Computed values

Crystal, Case, Functional, Remark, ¹¹⁵In NQCC (C_Q) [MHz], EFG asymmetry parameter η
amorphous InGaZnO4 (cooled at 270 K/ps), "In atom (bonded to 6 O; 2.87 Å from the defect) at an O vacancy holding two H (charge +2; as one H on metal and a hydroxyl; the missing O was bonded to 2 In and 2 Zn; nearest metals Zn at 1.7 Å, Zn at 1.9 Å, In at 2.9 Å, In at 3.4 Å and Ga at 3.5 Å)", r2SCAN, "such values missed their lab check, which had only other elements; a learned potential made the glass; includes a lasting rearrangement of the glass", 281, 0.79